Simulation summary

Within r2SCAN meta-GGA, Hf3Al4C6 [R-3m] is found to have an E_f of -0.61 eV per atom.
Sc16Co24Ir7Pd [C2/m] was studied in r2SCAN meta-GGA, where its crystallographic density D_x equals 8.61 g/cm³, its energy relative to competing phases equals 31 meV atom⁻¹, its cohesive energy per atom equals 5.31 eV per atom and its density of states at the Fermi level equals 0.47 per eV per atom.
Within r2SCAN meta-GGA, Sr3Nb2O7 [I4/mmm] is found to have an E_f of -3.08 eV per atom.
Within r2SCAN meta-GGA, iron dissolved at low concentration in W5FeB18 [P3m1] is found to have an enthalpy of solution of the dopant of 1.24 eV, an enthalpy of solution of the dopant at saturation of 1.77 eV and a ΔV per solute atom of -1.3 Å3.
Nb2MoB2 [P4/mbm] was studied in DFT (PBEsol), where its weighted surface energy of the Wulff shape equals 3.48 J/m^2, its largest {hkl} Wulff area fraction equals 40 %, its equilibrium morphology flatness equals 1.01, its elongation of the Wulff shape equals 1, its equilibrium morphology sphericity equals 0.96 and its formation energy of a 5 nm nanoparticle equals -0.381 eV per atom.
Within r2SCAN meta-GGA, Nb4Ni4Si7 [I4/mmm] is found to have a net spin moment of 0.00 μB per atom.
LaSc2N3 [P-3m1] was studied in HSE06 hybrid DFT, where its net spin moment equals 0.00 μB per atom.
Within learned potential, on a structure that it relaxed and DFT didn't, a (001) slab of Li4Pd3Ga [Immm] (slab: large) is found to have a ΔE_H* (MLFF energy and relaxation, not DFT-relaxed) of -0.48 eV, a ΔE_S* (MLFF energy and relaxation, not DFT-relaxed) of -3.01 eV and an E_ads(H) − E_ads(S) from an MLIP (MLIP-relaxed structure, no DFT relaxation) of 2.53 eV.
CuAl3P2Se2 [P-4m2] was studied in HSE06 hybrid DFT, where its calculated minimum direct band gap equals 1.90 eV.
Within DD-r2SCANH with spin-orbit coupling, AgInSnSe4 [I-4] is found to have a DD-r2SCANH minimum direct gap minus fundamental gap of 0.00 eV.
Within HSE06 hybrid DFT, Ba3Ge2B6O16 [P-1] is found to have a calculated bandgap energy of 6.30 eV.
full-Heusler Ru2CrSi was studied in r2SCAN meta-GGA, where its calculated minimum direct band gap equals 0.32 eV.
HfZr3N4 [Cmmm] was studied in r2SCAN meta-GGA, where its B_0 equals 267 GPa.
Within r2SCAN meta-GGA, Ta2Ru3 [I4/mmm] is found to have a mean atomic volume of 15.6 Å³ per atom.
MgB2C2 [Ibam] was studied in r2SCAN meta-GGA, where its B_0 equals 156 GPa.
Within r2SCAN meta-GGA, Sc3GaO6 [Ia-3] (no spin) is found to have a mean atomic volume of 11.4 Å³ per atom.
In3VO7 [Cmcm] was studied in r2SCAN meta-GGA, where its mean atomic volume equals 12.0 Å³ per atom.
Within r2SCAN+rVV10, a (100) slab of Sb(TeO3)Cl [Pnma] is found to have an ionization potential (IP) of 6.62 eV.
Ag7Cd6 [R-3m] was studied in r2SCAN+rVV10, where its shear modulus G equals 14 GPa and its E equals 39 GPa.
A dilute Ga solute in HfVB4 [P6/mmm] was studied in r2SCAN meta-GGA, where its gallium heat of solution equals 1.82 eV, its enthalpy of dissolution per Ga atom at saturation equals 1.82 eV and its relaxation volume of the Ga solute equals -2.0 Å3.
A Ti atom occupying a Sb lattice site in SbS2 [C2/m] was studied in the study of a defect (r2SCAN+rVV10, against HSE06's band edges), where its formation energy of the defect with the Fermi level at mid-gap, under growth conditions that favour it equals 1.66 eV.
Within r2SCAN+rVV10, a (10-1) slab of Li4PdCrO6 [C2] is found to have an ionization potential (IP) of 5.48 eV.
In the lab, VBr3 (R-3) shows a density of 4.41 g/cm³ (X-ray density) and a cohesive energy of 3.36 eV per atom (heats of formation). BiI3-type VBr3 was studied in r2SCAN+rVV10, where its crystallographic density D_x equals 4.42 g/cm³, its energy relative to competing phases equals -49 meV atom⁻¹ and its cohesive energy per atom equals 3.51 eV per atom.
Within r2SCAN meta-GGA, Cu12GaSi3 [P4/mmm] is found to have a shear modulus G of 64 GPa and an E of 170 GPa.
Within r2SCAN meta-GGA, Fe5Sn [P-3m1] is found to have a net spin moment of 2.18 μB per atom.
Within r2SCAN+rVV10, Rb3YF6 [Fm-3m] is found to have an E_f of -3.53 eV per atom.
Within the study of doping limits (r2SCAN, against HSE06's band edges), Ca4HfN4 [P-1] is found to have an n-type Fermi-level pinning position below the conduction band edge of -0.55 eV, a p-type pinning energy relative to the VBM of 0.69 eV and a minimum of the electron and hole doping limits of -0.55 eV.
Within RPBE, Ni3GaSn2 [P6/mmm] is found to have a H adsorption energy minus CO adsorption energy (RPBE) of 0.98 eV.
Within r2SCAN+rVV10, Y2SnTe [P4/mmm] is found to have a shear modulus G of 33 GPa and an E of 84 GPa.
AsTe2 [C2] was studied in optB86b-vdW, where its mean atomic volume equals 30.6 Å³ per atom.
Within r2SCAN meta-GGA, interstitial Cl in rock-salt InP [Fm-3m] is found to have a change in total magnetization of the cell upon insertion of one Cl atom of 0.00 Bohr magnetons.
A (001) slab of SrSm2Mo4O16 [C2/c] was studied in HSE06, as a correction to r2SCAN (remark: 4f levels left out), where its electron affinity χ calculated with HSE06 equals 2.69 eV and its HSE06 E_vac − E_VBM at the most stable surface equals 7.61 eV.